HSE06@PBE gives In2SSe in R3m, No. 160 a calculated minimum vertical band gap of 1.109 eV.
GGA-PBEsol predicts that CdTe2 in Pa-3, No. 205 has a direction-averaged hole mass m_h (harmonic mean) of 0.281 m0, an arithmetic mean of the Voigt and Reuss shear moduli of 15.04 GPa, a VRH Young's modulus of 40.70 GPa, a C11 of 60.87 GPa and a C12 of 38.78 GPa.
GGA-PBE gives Ba2I2O in Ibam, No. 72 (-2.25% isotropic strain within the (001) plane) a longest center-to-vertex distance in the Ba coordination polyhedron of 2.539 Å and a lattice strain perpendicular to the (001) planes of 1.222 %.
GGA-PBE gives Ni7Au in P4/mmm (-1.5% biaxial strain in the (001) plane) an electronic DOS in a window of about ±0.2 eV centered on the Fermi energy of 1.745 states/eV per atom, a near-E_F spin polarization of -79.45 %, a largest atomic spin magnetic moment of 0.667 μB, an elastic strain energy of 3.262 meV per atom and a half-trace of the in-plane stress tensor (compression negative) of -2.961 GPa.
revPBE predicts that C4Mo2TaV in R3m, No. 160 (-3% isotropic strain within the (10-10) plane) has a calculated electronic band gap of 0.00 eV.
SevenNet-0 (machine-learned potential) gives Al2LuScSe6 in P2_1/c, No. 14 an arithmetic mean of the Voigt and Reuss shear moduli of 22.46 GPa, a VRH Young's modulus of 59.46 GPa, a ν_VRH of 0.324, a speed of sound (longitudinal, polycrystalline) of 4.054 km/s, a polycrystalline transverse sound velocity of 2.070 km/s and an elastic Debye temperature θ_D of 240.4 K.
SevenNet-0 (machine-learned potential) predicts that Co7Fe3 in Amm2, No. 38 has a mean atomic volume of 11.0 Å³/atom.
GGA-PBE gives Ag3Co3Fe2 in P4mm, No. 99 (uniaxial strain ∥ [001]: +1.5%) a calculated electronic band gap of 0.00 eV.